First-principles data

| compound | space group | functional | result |
|---|---|---|---|
| AgTeSe2 | I4/mmm | DFT-r2SCAN | interband ε2 (3 eV) 1.6; interband ε2 (5 eV) 5.0 |
| Pt12AgSb3 | P4/mmm | DFT-r2SCAN | interband ε2 (3 eV) 20; interband ε2 (5 eV) 7.6 |
| Ca$_2$Au$_6$Ge$_3$ | P$\bar{6}$2m | DFT-r2SCAN | interband ε2 (0.5 eV) 49; interband ε2 (0.75 eV) 41; interband ε2 (1 eV) 46; interband ε2 (1.25 eV) 30; interband ε2 (1.5 eV) 22; interband ε2 (2 eV) 20 |
| V$_5$CrRu$_2$ | I4/mmm | DFT-r2SCAN | interband ε2 (0.5 eV) 76; interband ε2 (0.75 eV) 52; interband ε2 (1 eV) 40; interband ε2 (1.25 eV) 49; interband ε2 (1.5 eV) 43; interband ε2 (2 eV) 32 |
| CaCoRhSi$_2$ | I$\bar{4}$m2 | DFT-r2SCAN | interband ε2 (3 eV) 13; interband ε2 (5 eV) 6.1 |
| ErPt$_3$Al$_5$ | Pnma | DFT-r2SCAN | interband ε2 (3 eV) 11; interband ε2 (5 eV) 8.0 |
| Ca$_2$Pt$_2$In$_3$Sn | Cm | DFT-r2SCAN | interband ε2 (0.5 eV) 43; interband ε2 (0.75 eV) 29; interband ε2 (1 eV) 29; interband ε2 (1.25 eV) 21; interband ε2 (1.5 eV) 20; interband ε2 (2 eV) 16 |
| NiCu$_2$Al$_3$ | Cmmm | DFT-r2SCAN | interband ε2 (0.5 eV) 16; interband ε2 (0.75 eV) 9.4; interband ε2 (1 eV) 11; interband ε2 (1.25 eV) 18; interband ε2 (1.5 eV) 28; interband ε2 (2 eV) 30 |
| Ba$_2$RhPtGe | P4/nmm | DFT-r2SCAN | interband ε2 (3 eV) 10; interband ε2 (5 eV) 5.6 |
| CaLa$_2$MgNi | P4/mmm | DFT-r2SCAN | interband ε2 (3 eV) 8.1; interband ε2 (5 eV) 4.2 |
| Co2C | Pnnm | DFT-r2SCAN | interband ε2 (3 eV) 18; interband ε2 (5 eV) 8.3 |
| Mg3Ag2Zn2P4 | P-3m1 | DFT-r2SCAN | interband ε2 (3 eV) 17; interband ε2 (5 eV) 11 |
| Mg$_2$AgIn | P4/mmm | DFT-r2SCAN | interband ε2 (3 eV) 6.4; interband ε2 (5 eV) 1.5 |
| Ni$_2$GaAl$_4$ | R$\bar{3}$m | DFT-r2SCAN | interband ε2 (0.5 eV) 69; interband ε2 (0.75 eV) 40; interband ε2 (1 eV) 32; interband ε2 (1.25 eV) 21; interband ε2 (1.5 eV) 13; interband ε2 (2 eV) 8.7 |
| Sc$_6$NiSn$_2$ | P$\bar{6}$2m | DFT-r2SCAN | interband ε2 (3 eV) 12; interband ε2 (5 eV) 7.6 |
| MgInSn | I4mm | DFT-r2SCAN | interband ε2 (0.5 eV) 113; interband ε2 (0.75 eV) 82; interband ε2 (1 eV) 62; interband ε2 (1.25 eV) 50; interband ε2 (1.5 eV) 41; interband ε2 (2 eV) 19 |